{"formula": "amorphous Ga2O3 (a-Ga2O3)", "case": "O atom (neighbours Ga at 1.85 Å (which has 3 O), Ga at 1.87 Å (5 O), Ga at 1.99 Å (6 O); 2.9 Å from the defect) at an O vacancy holding one H (charge 0; as H on metal; the missing O was bonded to 3 Ga; nearest metals Ga at 1.6 Å, Ga at 1.8 Å, Ga at 2.0 Å, Ga at 3.2 Å and Ga at 3.4 Å)", "xc": "HSE06 on r2SCAN geometries", "remark": "a learned potential made the glass; this form is never the stable one in HSE06", "integrated s spin density within the atom's PAW sphere [electrons]": 0.006, "l = 1 projected spin population in the atom's PAW augmentation sphere [electrons]": 0.059}
{"formula": "non-crystalline InGaZnO4 formed by cooling at 270 kelvin per picosecond", "case": "In atom (neighbours O at 2.02, 2.03, 2.15, 2.32 and 2.42 Å; nearest metal In at 3.12 Å; 2.77 Å from the defect) at an O vacancy (charge +1; the missing O was bonded to 3 In and 1 Ga; nearest metals In at 2.1 Å, In at 2.3 Å, Ga at 2.7 Å, In at 2.8 Å and In at 3.6 Å)", "xc": "LAK on r2SCAN geometries", "remark": "a learned potential made the glass; it may ionize in a larger cell; this form is never the stable one in HSE06", "integrated s spin density within the atom's PAW sphere [electrons]": 0.006, "l = 1 projected spin population in the atom's PAW augmentation sphere [electrons]": -0.002, "on-site d spin population (PAW sphere) [electrons]": 0.000}
{"formula": "amorphous indium gallium zinc oxide with an atomic ratio of In:Ga:Zn = 1:4:1", "case": "In atom (neighbours O at 2.10, 2.14, 2.18, 2.19 and 2.28 Å; nearest metal Ga at 2.97 Å; 5.08 Å from the defect) at an O vacancy (charge +1; the missing O was bonded to 1 In and 2 Ga; nearest metals In at 1.6 Å, Ga at 2.6 Å, Ga at 3.1 Å, Zn at 3.3 Å and Ga at 3.4 Å)", "xc": "HSE06 on r2SCAN geometries", "remark": "a learned potential made the glass; this form is never the stable one in HSE06", "integrated s spin density within the atom's PAW sphere [electrons]": 0.002, "l = 1 projected spin population in the atom's PAW augmentation sphere [electrons]": 0.000, "on-site d spin population (PAW sphere) [electrons]": 0.000}
{"formula": "amorphous indium gallium zinc oxide with an atomic ratio of In:Ga:Zn = 3:1:2", "case": "In atom (neighbours O at 2.06, 2.16, 2.19, 2.27, 2.36 and 2.60 Å; nearest metal In at 3.40 Å; 4.03 Å from the defect) at an O vacancy (charge +1; the missing O was bonded to 1 In, 1 Ga and 2 Zn; nearest metals In at 1.8 Å, Zn at 2.2 Å, Zn at 2.6 Å, Ga at 3.0 Å and Ga at 3.6 Å)", "xc": "LAK on r2SCAN geometries", "remark": "a learned potential made the glass; this form is never the stable one in HSE06", "integrated s spin density within the atom's PAW sphere [electrons]": 0.001, "l = 1 projected spin population in the atom's PAW augmentation sphere [electrons]": -0.001, "on-site d spin population (PAW sphere) [electrons]": 0.000}
{"formula": "gallium zinc oxide (amorphous, 5 Ga per 1 Zn)", "case": "Ga atom (neighbours O at 1.88, 1.92, 2.00, 2.01 and 2.03 Å; nearest metal Ga at 2.85 Å; 4.36 Å from the defect) at an O vacancy holding two H (charge +1; as H2; the missing O was bonded to 3 Ga; nearest metals Ga at 1.7 Å, Ga at 2.6 Å, Ga at 2.8 Å, Ga at 2.9 Å and Ga at 3.4 Å)", "xc": "r2SCAN", "remark": "a learned potential made the glass; this form is never the stable one in HSE06", "integrated s spin density within the atom's PAW sphere [electrons]": 0.004, "l = 1 projected spin population in the atom's PAW augmentation sphere [electrons]": 0.003, "on-site d spin population (PAW sphere) [electrons]": 0.001}
{"formula": "amorphous indium gallium zinc oxide with an atomic ratio of In:Ga:Zn = 1:3:2", "case": "Ga atom (neighbours O at 1.79, 1.82 and 1.83 Å; nearest metal In at 2.87 Å; 2.52 Å from the defect) with the most spin in its sphere at an O vacancy holding one H (charge 0; as H on metal; the missing O was bonded to 2 Ga and 1 Zn; nearest metals Ga at 1.9 Å, Zn at 1.9 Å, Ga at 2.5 Å, Ga at 3.2 Å and In at 3.4 Å)", "xc": "r2SCAN", "remark": "a learned potential made the glass; this form is never the stable one in HSE06", "integrated s spin density within the atom's PAW sphere [electrons]": 0.055, "l = 1 projected spin population in the atom's PAW augmentation sphere [electrons]": 0.076, "on-site d spin population (PAW sphere) [electrons]": 0.015}
{"formula": "amorphous In-Ga-Zn oxide (In:Ga:Zn = 1:1:4)", "case": "H atom (neighbours Zn at 1.80 Å (which has 3 O), Zn at 1.83 Å (3 O), Zn at 1.99 Å (3 O); nearest O at 2.68 and 2.71 Å; H at 2.27 Å) at an O vacancy holding two H (charge +1; as two H on metals; the missing O was bonded to 1 In and 3 Zn; nearest metals Zn at 1.8 Å, Zn at 1.9 Å, Zn at 2.1 Å, In at 2.6 Å and Ga at 3.2 Å)", "xc": "LAK on r2SCAN geometries", "remark": "a learned potential made the glass; this form is never the stable one in HSE06", "integrated s spin density within the atom's PAW sphere [electrons]": 0.068}
{"formula": "amorphous indium gallium zinc oxide with an atomic ratio of In:Ga:Zn = 2:3:1", "case": "In atom (neighbours O at 2.06, 2.08, 2.18, 2.20 and 2.37 Å; nearest metal Zn at 3.25 Å; 4.43 Å from the defect) at an O vacancy (charge +1; the missing O was bonded to 2 In and 2 Ga; nearest metals Ga at 1.8 Å, Ga at 2.1 Å, In at 2.2 Å, In at 2.5 Å and Zn at 3.3 Å)", "xc": "r2SCAN", "remark": "a learned potential made the glass; this form is never the stable one in HSE06", "integrated s spin density within the atom's PAW sphere [electrons]": 0.004, "l = 1 projected spin population in the atom's PAW augmentation sphere [electrons]": 0.003, "on-site d spin population (PAW sphere) [electrons]": 0.001}